Simulation summary

At the DD-RSH-CAM level, Ti incorporated on the Cd sublattice (Ti_{Cd}) in greenockite (CdS) (remark: less sure for a partly filled d or f shell; this method missed its lab check) shows an ε(+2/+1) − Ev of 0.82 eV, an Ec − ε(+2/+1) of 1.99 eV, an ε(+1/0) − Ev of 2.15 eV and a donor ionization energy (+1/0) of 0.66 eV.

According to r²SCAN on HSE06 geometries, C incorporated on the Al sublattice complexed with N incorporated on the O sublattice (C_{Al}–N_{O}) in sapphire (Al2O3) (charge -1, spin 1/2, about C1 symmetry, nucleus: N with 1 C at 1.38 Å and 3 Al at 1.90 to 2.01 Å, part of the defect, 1.38 Å from the atom with the most spin) (remark: this charge is never the stable one; in a test radical the isotropic part was over 25% off the all-electron value) has an isotropic hyperfine parameter A_iso of ¹⁴N of 2.87 MHz and a ¹⁴N dipolar HFCC A_dip (A∥ = A_iso + 2A_dip) of 5.68 MHz.

At the DFT-r2SCAN level, the Σ41 (540)[001] symmetric tilt grain boundary in CsCl-type RhAl (remark: a lower structure may exist) shows a d_min(Al-Al) of 2.52 Å, a shortest Al-Rh contact of 2.43 Å and a d_min(Rh-Rh) of 2.66 Å.

At the RPBE level, interstitial B at the coincidence interface of C54 TiSi2(001) with Si-terminated 3C-SiC(111) (area per solute 0.59 nm², commensurate at 3:7 surface cells, twist angle of 10.7°, in-plane strains of 1.6% and 1% in SiC, lattice axes labelled a < b < c) (remark: the same calculation in r2SCAN missed its lab check; an idealized interface, with no sites tried inside the SiC; a lower, rearranged form isn't counted) shows a ΔW_sep per solute atom (Rice-Wang), solute on the TiSi2 fracture surface, negative for embrittlement of -0.33 eV.

At the ωB97M-V/SMD//B3LYP-D4 level, the aqueous-phase reaction between NH2OH and SiH(SiH3)3 forming Si(ONH2)(SiH3)3 and H2 (solutes in molecular (undissociated) form, 1 M in pure water, implicit solvation only) (remark: checked against only a few measurements) shows a ΔG at 25 °C of -30.7 kJ/mol and an electronic energy change of the reaction of -26.3 kJ/mol.

At the PBEsol ΔSCF on r²SCAN+rVV10 geometries level, a Cl atom (bonded to Nb; Cl-Nb 2.33 Å; one of 4 alike) of intact adsorbed NbCl5 on OH-terminated amorphous SiO2 (4.1 OH nm⁻²) (adsorbate coverage of 0.69 per nm²) (remark: its lab check passed, but had no case like this; one small patch, and a learned potential made the glass; the surface is metastable, as it has a lower form) shows a Cl 2p3/2 binding energy (referenced to the vacuum level of the adsorbate-free surface, calibrated to one measured line) of 204.46 eV.

According to transition-state theory on optB88-vdW//r²SCAN+rVV10, trichloro(propyl)silane adsorbed on bare (111) face of copper (slab cell with a surface area of 0.88 nm²) (remark: not checked against measurements) has an Arrhenius parameter Ea of molecular desorption at 250 °C of 0.66 eV, a log10 of the first-order rate constant for molecular desorption in s⁻¹ at 150 °C of 9.2, a log10 of the first-order rate constant for molecular desorption in s⁻¹ at 250 °C of 10.7, a log10 of the first-order rate constant for molecular desorption in s⁻¹ at 350 °C of 11.8 and a log10 of the first-order rate constant for molecular desorption in s⁻¹ at 450 °C of 12.5.

At the DFT-HSE06 level, Sb on Zn's site in ZnInGaO4 (space group R3m) shows a nearest-neighbor Sb-O distance (charge state +3) of 1.90 Å, a Δr(Sb) from the lattice site, q = +3 of 0.11 Å, a nearest-neighbor Sb-O distance (charge state +1) of 2.10 Å and a Δr(Sb) from the lattice site, q = +1 of 0.07 Å.

At the r²SCAN with HSE06 band edges level, P incorporated on the O sublattice (P_{O}) in ZrHfO4 (space group P21) (ordered alloy, lattice site 2a, coordination shell Zr ×2, Hf ×1, O ×1 at avg. 2.21 Å) (remark: the host's gap may be too narrow; this method missed its lab check) shows an ε(+3/+1) − Ev of 2.75 eV, an Ec − ε(+3/+1) of 2.95 eV, an ε(+1/−1) − Ev of 3.21 eV and an Ec − ε(+1/−1) of 2.50 eV.

According to rev-vdW-DF2, AlH(CH3)2 adsorbed on Al/Ni-terminated NiAl(110) precovered with 8.5 CO per nm² (0.94 nm² cell) (remark: this method missed its lab check on clean surfaces) has a binding energy to the surface (negative if bound) of -0.89 eV.

At the rev-vdW-DF2 level, CH3O adsorbed on C49 TiSi2(021) with Si termination (a < c < b setting) shows a smallest bond length between O of the adsorbate and Si of the surface of 1.74 Å, a smallest bond length between O of the adsorbate and Ti of the surface of 2.12 Å, an intramolecular C–H bond length of the adsorbed species of 1.10 Å and an intramolecular C–O bond length of the adsorbed species of 1.44 Å.

At the RPBE on rescaled rev-vdW-DF2 geometries level, a single tantalum solute atom on a substitutional site 4.6 Å below the (111) surface of platinum (remark: the same calculation in rev-vdW-DF2 missed its lab check on pure metals) shows a substitutional energy of Ta at the Pt site (μ_Ta and μ_Pt from the pure solids) of -3.57 eV.

At the rev-vdW-DF2 with HSE06 band edges level, a B interstitial (B_{i}) in C40 MoSi2 (Δμi = 0 for all elements, relative to the elemental phases) (remark: an unsure finite-size correction; a lower state may be missing; not checked against measurements) shows a defect formation enthalpy with the Fermi energy at midgap of 3.95 eV and a q minimizing the formation energy E_f(q) at EF = Eg/2 above the VBM of 1 e.

According to rev-vdW-DF2//r²SCAN+rVV10, the reaction HfCp(NMe2)3 → Hf(C5H5)(NMe2)2* + NMe2* (HfCp(NMe2)3 = (cyclopentadienyl)tris(dimethylamido)hafnium) at a full inhibitor layer of bis(dimethylamino)dimethylsilane (bound by SiMe2(NMe2)2 → SiC4H12N* + C2H6N*; 1.3 per nm²) on bare W(110) (1.48 nm² cell) (remark: not checked against measurements; the inhibitors move aside, over an unknown barrier) has a final-state energy with products adsorbed, relative to reactants at infinite separation of 1.33 eV.

At the binary-encounter-Bethe (BEB) theory on Hartree-Fock orbitals with an ωB97M-V threshold level, gaseous Ni(CO)2(NMe3) (name: dicarbonyl(trimethylamine)nickel) (remark: not checked against measurements; its ionization threshold is unsure; Hartree-Fock's electronic state may differ from DFT's) shows a total electron-impact ionization cross section at 50 eV of 15.8 Å², a total electron-impact ionization cross section at 70 eV of 17.7 Å², a total electron-impact ionization cross section at 100 eV of 18.2 Å², a total electron-impact ionization cross section at 200 eV of 15.8 Å², a total electron-impact ionization cross section at 500 eV of 10.1 Å² and a total electron-impact ionization cross section at 1000 eV of 6.38 Å².

At the r²SCAN on r²SCAN+rVV10 geometries level, a C atom (bonded to 3 H and C; the highest in binding energy of 3 such) of gaseous di-sec-butylamine (HNsBu2) (isolated-molecule calculation) shows a Q_Bader of C (ground state) of 0.02 e and a Bader charge of C with the core hole (hole charge included) of -1.10 e.

At the rev-vdW-DF2 level, loss of one Cl atom from adsorbed SiH2Cl to the surface, forming SiH2* and Cl*, on Si-terminated TaSi2(10-12) (remark: not checked against measurements) shows a ΔEr (each adsorbed species calculated separately) of -0.43 eV.

At the r²SCAN+rVV10 level, the reaction Ru(tmm)(CO)3 → Ru(tmm)(CO)2* + CO (Ru(tmm)(CO)3 = tricarbonyl(trimethylenemethane)ruthenium) at a full inhibitor layer of (dimethylamino)trimethylsilane (bound by SiMe3(NMe2) + H* → SiC3H9* + C2H7N; 3.0 per nm²), less one molecule per cell, on hydroxylated monoclinic ZrO2(-111), with 4.5 bridging OH per nm² (1.33 nm² cell) (remark: an unconfirmed saddle) shows a qB(reacting O, TS) from Bader charge analysis of -1.25 e, a qB(reacting Ru, TS) from Bader charge analysis of 0.86 e and a qB(reacting C, TS) from Bader charge analysis of 1.15 e.

At the optB88-vdW//rev-vdW-DF2 level, CH2CCHCCH adsorbed on Mo(321) (remark: the same calculation in rev-vdW-DF2 missed its lab check) shows a binding energy to the surface (negative if bound) of -5.68 eV and an energy of formation from CH4(g) and H2(g) of 3.55 eV.

At the rev-vdW-DF2 on r²SCAN+rVV10 geometries level, the reaction Si-O + NH3 → Si-NH2 + H-O of one molecule with one Si-O bond in a-Si2N2O (single typical site: bond length 1.64 Å, Si under attack with 1 O and 3 N neighbors, departing O with 2 Si neighbors and a bond angle of 114°) (remark: the same calculation in r2SCAN+rVV10 missed its lab check on reaction energies; a learned potential made the glass; other bonds change too; the attacked bond doesn't fully break) shows a reaction energy ΔE referenced to the isolated molecule and the bare glass, negative if favorable of 1.41 eV.

At the HSE06 + Boltzmann transport with a constant mean free path level, IrSc2 (space group Fd-3m) (structure optimized with r2SCAN) (remark: the same calculation in r2SCAN missed its lab check) shows a 295 K Hall concentration (unsigned, from the mean Hall coefficient) of 0.668 ×10²² cm⁻³ and a Hall mobility per nanometre of carrier mean free path (T = 295 K) of 2.96 cm²/Vs.

At the rev-vdW-DF2 level, loss of one I atom from adsorbed AlFI2 to the surface, forming AlFI* and I*, on Al-terminated Al3Ta(110) (remark: this method missed its lab check; the top lies below the separated reactants or products) shows an ETS − EIS, with the adsorbed reactant as initial state of 0.47 eV and a transition-state energy referenced to the vapour-phase reactant of -2.18 eV.

According to DFT-HSE06, P incorporated on the O sublattice (P_{O}) in baddeleyite-type HfO2 (3-fold Hf-coordinated O site, mean distance 2.08 Å, total magnetic moment 0 μB for q = +7 and 1 μB for q = +6) (remark: it has rearranged away from the named sites; one charge is never the lowest (negative U); an unsure charge correction; such values missed their lab check) has a 0 K emission peak width (FWHM) for capture of a CBM electron by the +7 charge state of 0.41 eV.

According to HSE06-D3(BJ)//r²SCAN+rVV10, the reaction Cl* + H* → HCl(g) (recombinative desorption) at the two atoms of one dimer (Si-Cl and Si-H) on otherwise clean silicon (001)-2×1 surface with one carbon atom just beneath the site (lateral cell area of 2.36 nm²) (remark: not checked against measurements) has a reaction energy to the separated products of 3.11 eV.